Computed values

We ran RPBE//rev-vdW-DF2 on the splitting of SiCl2N(CH3)2* into N(CH3)2* and SiCl2* on the tetragonal MoSi2(112) surface with silicon as the outermost layer and found that its activation barrier from the adsorbed reactant is 0.24 eV. When detachment of acac from SiH in SiHOC(CH3)(CHC(CH3)(O))* on Ru(10-15), with both fragments remaining adsorbed (acac: acetylacetonate) is calculated with r2SCAN+rVV10//rev-vdW-DF2 (remark: the same calculation in rev-vdW-DF2 missed its lab check; a bond is so stretched that an adsorbate may be little more than its pieces; the saddle has no imaginary mode on a rigid slab; a lower path, on which other bonds change too, may exist; the barrier may be far too high, as the path may not begin at the reactant's lowest pose; the saddle is mainly another motion than the bond's breaking), the activation barrier from the adsorbed reactant is 1.37 eV. When the CHOH* fragmentation step giving CH* + OH* on an IrAl(110) slab with an Al/Ir mixed termination is calculated with RPBE//rev-vdW-DF2, the activation barrier from the adsorbed reactant is 0.56 eV. When Ti(HF)NF2* formation from Ti(NH)F3* on N/Ti-terminated TiN(100) is calculated with rev-vdW-DF2 (remark: this method missed its lab check), the activation barrier from the adsorbed reactant is 2.44 eV. When SiBr2CH3* → CH3* + SiBr2* on TiSi2(021) (C49, Si-term., a < c < b) is calculated with r2SCAN+rVV10//rev-vdW-DF2 (remark: the same calculation in rev-vdW-DF2 missed its lab check; a lower path, on which other bonds change too, may exist), the activation barrier from the adsorbed reactant is 1.61 eV. When the reaction Ti(C2H5)F3* → TiF3* + C2H5* on Al-terminated γ-TiAl(110) is calculated with r2SCAN+rVV10//rev-vdW-DF2 (remark: the same calculation in rev-vdW-DF2 missed its lab check; the slab's lower magnetic state isn't used), the activation barrier from the adsorbed reactant is 1.16 eV. We ran RPBE//rev-vdW-DF2 on scission of surface-bound CFCO into surface-bound CF and CO on Rh(211) and found that its activation barrier from the adsorbed reactant is 0.65 eV. We ran RPBE//rev-vdW-DF2 on the reaction IrO(chd)* → Ir(chd)* + O* on Ir(111) (chd: 1,3-cyclohexadiene) and found that its activation barrier from the adsorbed reactant is 0.02 eV. When the decomposition of adsorbed cyclic CH(SiI2)CHCHCHCH to adsorbed cyclopentadienyl and adsorbed SiI2 on the silicon-terminated (011) surface of RhSi in the MnP structure (axes ordered b < a < c) is calculated with RPBE//rev-vdW-DF2, the activation barrier from the adsorbed reactant is 0.90 eV. When the surface reaction *HCl → *Cl + *H on the Mo(110) surface already carrying 8.9 chlorine atoms per nm² (1.12 nm² cell) is calculated with optB88-vdW//rev-vdW-DF2 (remark: the same calculation in rev-vdW-DF2 missed its lab check on clean surfaces' barriers; the barrier may be too high, as the path starts above the reactants' lowest state; the layer rearranges into a higher form than its reference, and a lower one may exist), the activation barrier from the adsorbed reactant is 0.85 eV and the energy of the transition state relative to the gas-phase reactant is 0.61 eV. When the reaction CoCp(CO)2* → CoCp(CO)* + CO* on Co(0001) is calculated with optB88-vdW//rev-vdW-DF2 (remark: the same calculation in rev-vdW-DF2 missed its lab check), the activation barrier from the adsorbed reactant is 0.13 eV and the energy of the transition state relative to the gas-phase reactant is -2.32 eV. When SiH2Cl(ads) → SiHCl(ads) + H(ads) on Si-terminated NiSi2(111) is calculated with rev-vdW-DF2 (remark: this method missed its lab check), the activation barrier from the adsorbed reactant is 0.72 eV.